Computed values

PdTe2 (P-3m1) (+0.8% biaxial strain in the (0001) plane) was studied in DFT-PBEsol, where its strain normal to the (0001) plane equals -0.907 %.
rhombohedral Li₈WO₆ (R3̄, rhombohedral) (+3% biaxial strain in the (0001) plane) was studied in DFT-PBEsol, where its strain normal to the (0001) plane equals -2.248 %.